Simulation summary

sapphire (Al2O3), Hf_Al-Zn_Al complex, charge -1, spin 1/2, about C1 symmetry, nucleus: Al with 6 O at 1.81 to 2.00 Å, 3.27 Å from the atom with the most spin
functional: PBEsol on HSE06 geometries
quadrupole coupling eQVzz/h of ²⁷Al: -3.52 MHz
net spin on the atom (in its Voronoi cell): 0.007 electrons

wurtzite AlN (space group P63mc), Be on Al's site next to Mg on Al's site, charge 0, spin 1, about C1 symmetry, nucleus: Al with 4 N at 1.87 to 1.90 Å, 1.88 Å from the atom with the most spin
functional: PBEsol on HSE06 geometries
quadrupole coupling eQVzz/h of ²⁷Al: 4.45 MHz
net spin on the atom (in its Voronoi cell): 0.001 electrons